Simulation summary

Ni3Ag2In (C2) by DFT-LDA => N(E) within ~0.2 eV of E<sub>F</sub> 0.819 states/eV per atom
LiLuNiPb (F-43m) by DFT (PBEsol) => harmonic mean of the directional hole effective masses 0.241 m₀, Hill shear modulus 56.20 GPa, Young's modulus E in the Hill approximation 138.5 GPa, elastic constant C<sub>11</sub> 144.5 GPa, elastic constant C<sub>12</sub> 56.97 GPa
Mg3CdZn3O7 (R3m) by HSE06 hybrid DFT => calculated smallest direct gap 2.089 eV
PtPdAgIn (Pmmm) by vdW-DF-cx (remark: doubtful) => Fermi-surface average of v<sub>F</sub> 5.755 10⁵ m/s
PbMn<sub>2</sub>Cl<sub>6</sub> (P-31m) by r2SCAN+SOC => calculated energy band gap 2.47 eV
SrCo<sub>2</sub>B<sub>2</sub> (Fddd) by DFT-LDA => N(E) within ~0.2 eV of E<sub>F</sub> 0.283 states/eV per atom
SnPt<sub>2</sub>SSe<sub>5</sub> (P3m1), +2% biaxial strain parallel to (0001) by HSE06+D3(BJ) => N(E) within ~0.2 eV of E<sub>F</sub> 0.063 states/eV per atom
MnMo<sub>7</sub> (P4/mmm) by v2-sregTM => calculated energy band gap 0.00 eV
MoPd7 (I4/mmm), -2.25% biaxial strain in the (100) plane by GFN1-xTB (tight binding) => cell volume per atom 15.8 A^3/atom
Cd3Zn3Se5Te (P3m1), +1.6% biaxial strain in the (0001) plane by GLLB-SC => CBM effective mass 0.10 m₀
K<sub>2</sub>PdTe<sub>2</sub> (Cmc2<sub>1</sub>) by r2SCAN meta-GGA => heat of formation -0.94 eV atom⁻¹
Sr<sub>4</sub>Ti<sub>3</sub>O<sub>10</sub> (I4/mmm), at 6 gigapascals by DFT (PBEsol) => calculated smallest direct gap 2.167 eV